Computed values

Compound & Space group & Case & Method & Remark & Result \\
\hline
SiO2 on Si0.5Ge0.5(001) strained to Si & - & Si dangling bond (backed by two Si and one Ge, a model of the Pb1 centre) near the interface, 1.0 Å into the Si0.5Ge0.5 from interface 1, total charge 0, reaction: Si• + NH3 → Si-NH2 + H & RPBE & one path at one site in one model; the bonds that change differ from those named; the released atom ends up bonded, not free; not checked against measurements & forward activation energy 1.59 eV \\
amorphous In-Zn oxide (In:Zn = 1:1) & - & O atom (bonded to 3 In and 1 Zn; 3.44 Å from the defect) at an O vacancy (charge +2; the missing O was bonded to 4 In; nearest metals In at 2.2 Å, In at 2.3 Å, In at 2.4 Å, In at 2.8 Å and Zn at 3.2 Å) & r2SCAN meta-GGA & such values missed their lab check; a learned potential made the glass; the sign means little, as η is near 1 & ¹⁷O quadrupolar coupling constant C_Q 2.00 MHz; asymmetry parameter η of the electric field gradient tensor 0.98 \\
one Nb atom on free-standing graphene with a divacancy whose 4 rim atoms are replaced by N and O in turn & - & - & rev-vdW-DF2 on r2SCAN+rVV10 geometries & not checked against measurements; leaving the opening costs more & penetration barrier through the sheet from the most stable site 2.89 eV \\
hydroxylated α-Al$_{2}$O$_{3}$(0001) (15.3 bridging OH/nm²) & - & ordered monolayer of the aminosilane C10H12F5NSi (O-H* + R-SiMe2(NMe2) → O-SiMe2R* + HNMe2, R = pentafluorophenyl), areal density 2.04 nm⁻², 2-molecule supercell & optB88-vdW on rev-vdW-DF2 geometries & this kind of calculation missed its lab check; such changes were mostly too negative & ΔΦ (vacuum level shift, no band bending) 0.98 eV \\
amorphous SiO2 with 4.1 OH per nm² & - & etch step (*O)SiF3 + SF4(g) → *OSF3 + SiF4(g) (SF4 breaking the last Si-O back bond; once the site has reacted with 2 HF), at the Si that starts bonded to F at 1.56, F at 1.57, F at 1.57 and O at 1.60 Å, whose 1.60 Å bond breaks, 1.45 nm² cell & rev-vdW-DF2//r2SCAN+rVV10 & r2SCAN+rVV10 missed its lab check on barriers; one patch of a glass that a learned potential made; one site of one small amorphous model; the surface is metastable, as it has a lower form & reverse activation barrier with respect to the adsorbed final state 0.23 eV \\
SrO-terminated tetragonal SrTiO$_{3}$(001), initially clean, with 14.9 HCl nm⁻² adsorbed & - & A = 1.21 nm² per surface cell & r2SCAN+rVV10 & a lower structure may exist; a rebuilt layer, which a real surface needn't reach; from a provisional projection & mean ICOHP of the intact back bonds to Sr, Ti before the modification (surface O bonded to 2 H of the added atoms) -3.64 eV; mean ICOHP of the intact back bonds to Sr, Ti after the modification (surface O bonded to 2 H of the added atoms) -1.85 eV \\
(100) surface of Si$_{0.5}$Ge$_{0.5}$ with each dimer capped by OH at silicon and H at germanium, the groups alternating sides along the row & - & Cl atom (bonded to Si of the surface) of reacted Cl2 (split into Cl (on Ge) and Cl (on Si)), coverage 0.82 × 10¹⁴ cm⁻² & HSE06 ΔSCF on r2SCAN+rVV10 geometries & not checked against measurements; one random arrangement of the alloy; other products may be lower & Cl 2p3/2 core-level shift (CLS) from Cl bonded to Cl in the free Cl$_{2}$ molecule -4.23 eV \\
amorphous Ga-Zn oxide (Ga:Zn = 2:1) & - & O atom (bonded to 3 Ga; 2.82 Å from the defect) at an O vacancy holding one H (charge +1; as H on metal; the missing O was bonded to 2 Ga and 1 Zn; nearest metals Ga at 1.6 Å, Zn at 2.4 Å, Ga at 2.4 Å, Ga at 3.1 Å and Ga at 3.1 Å) & r2SCAN meta-GGA & not checked against measurements; a learned potential made the glass; without the cell's charged background, about 0.2 eV higher per unit of positive charge; with the core hole its sign may differ & initial-state O 1s core-level shift (CLS) from the mean O binding energy in the defect-free film 0.62 eV; initial-state contribution to the O 1s binding energy shift, referenced to the same atom with no defect present 0.14 eV \\
Ga$_{2}$O$_{3}$ (amorphous) & - & O atom (bonded to 3 Ga at 1.85 to 1.95 Å) (the 2nd highest in coupling of 3 such), pristine structure from quench run 6 & LAK on r2SCAN geometries & such values missed their lab check; a learned potential made the glass & ¹⁷O quadrupolar coupling constant C_Q 5.29 MHz \\
CH3O adsorbed on Ru(10-15) precovered with 1.8 PhEt per nm² & - & 1.69 nm² cell, PhEt: ethylbenzene & r2SCAN+rVV10//rev-vdW-DF2 & the same calculation in rev-vdW-DF2 missed its lab check on clean surfaces & formation energy relative to CH$_{4}$(g), H$_{2}$O(g) and H$_{2}$(g) 0.07 eV \\
ScAl7N8 & Cm & interstitial Mn, an ordered alloy, with the pure elements as reservoirs & HSE06 hybrid DFT & a lower state may be missing; a hybrid suits this metal reservoir poorly; not checked against measurements & defect formation energy with E$_{F}$ halfway between the VBM and CBM 4.29 eV; preferred defect charge q with the electron chemical potential at mid-gap 2 e; formation energy E$_{f}$ of the defect with charge +4 for a Fermi level at the top of the valence band -2.79 eV; formation energy E$_{f}$ of the defect with charge +3 for a Fermi level at the top of the valence band -2.38 eV; formation energy E$_{f}$ of the defect with charge +2 for a Fermi level at the top of the valence band -1.05 eV; formation energy E$_{f}$ of the defect with charge +1 for a Fermi level at the top of the valence band 2.00 eV \\
bare bixbyite In2O3(111) & - & surface O atom (bonded to 3 In, and to Hf of the adsorbate; 0.2 Å above the adsorbate-free surface's top heavy atom) beside intact adsorbed HfCl4, coverage 0.56 per nm² & HSE06 ΔSCF on r2SCAN+rVV10 geometries & its lab check passed, but had no case like this; partly dissociated, with a bond stretched by over 18%; at best metastable, as a reacted form is lower & E$_{B}$(O 1s) (adsorbate-free surface E$_{vac}$ = 0, calibrated to one experimental line) 535.59 eV; O 1s CLS relative to the substrate component 0.68 eV \\
ZrHfO$_{4}$ & No. 7 & silicon-on-hafnium substitution, spin magnetic moments of 0 and 1 μB in charge states 0 and -1, respectively, metastable in charge state 0 & HISS & such values missed their lab check & relaxation energy in charge state 0, from the equilibrium geometry of charge state -1 2.32 eV \\
ferroelectric orthorhombic HfO$_{2}$ & - & titanium-on-hafnium substitution complexed with an interstitial hydrogen atom, charge -3, spin 1, about C1 symmetry, nucleus: O with 3 Hf at 2.04 to 2.32 Å, 1 H at 2.15 Å and 1 Ti at 2.25 Å, 2.25 Å from the atom with the most spin & HSE06 hybrid DFT & the electron may be partly the host's own & p contribution to the site's PAW-sphere spin magnetisation -0.001 electrons \\
InP & - & interstitial copper atom, charge state +1 & HSE06 hybrid DFT & rough, as it relaxed to another structure than r2SCAN's; that move may be an artifact of one k-point & copper–indium separation for the 4th to 6th closest neighbouring indium atoms 3.04 Å; k$_{stretch}$(Cu–In) for the 4th–6th nearest In 0.9 eV/Å² \\
transition state of the gas-phase oxidative addition Ir(acac)(CO)2 + GeH4 → IrH(GeH3)(acac)(CO)2 & - & singlet path; acac: acetylacetonate & ωB97X-D3(BJ) & - & breaking germanium–hydrogen bond distance 1.71 Å; MBO(Ge–H) for the breaking bond 0.64; incipient Ir–Ge bond distance 2.74 Å; Mayer bond order between the bond-forming Ir and Ge atoms 0.31; incipient Ir–H bond distance 1.73 Å; Mayer bond order between the bond-forming Ir and H atoms 0.35 \\